| formula | space group | system | method | remark | result |
|---|---|---|---|---|---|
| monoclinic AuGaSSe | Cm, no. 8 | - | r2SCAN+D3(BJ) | - | mean Fermi velocity ⟨vF⟩ 2.868 10⁵ m/s |
| Si5Ge3 | P-43m | at 1.5 GPa | PBEsol | - | calculated band gap Eg 0.35 eV |
| monoclinic In4P2AsSb | Pm, no. 6 | ε_[001] = +1.5%, uniaxial | PBEsol | - | average volume per atom 28.5 A^3/atom |
| trigonal ScInAlN3 | P3m1, no. 156 | (0001)-plane biaxial strain: +1% | PBEsol | - | calculated direct gap Eg,dir 2.265 eV |
| trigonal CdBeSeTe | P3m1, no. 156 | - | PET-OMat-S (machine-learned potential) | - | min. optical phonon freq. at Γ (imag. as negative) 52.83 cm⁻¹ |
| WMoSe2Te2 | P-6m2 | +2.4% biaxial strain in the (0001) plane, other dimensions held | PBE | doubtful: it includes the strain energy of another functional's geometry | strain energy -23.00 meV atom⁻¹ |
| tetragonal SnSiC2 | P-4m2, no. 115 | (100)-plane biaxial strain: -1% | HSE06@PBE | - | calculated band gap Eg 1.85 eV |
| monoclinic Mg4CdZnO6 | P2/m, no. 10 | - | PBEsol | - | lattice parameter a 5.286 Å; unit cell dimension b 3.043 Å; length of lattice vector c 7.507 Å; theoretical density 5.101 g/cm^3; average nearest-neighbour interatomic distance 2.116 Å; ∠(a, c) of the conventional cell 90.11 deg |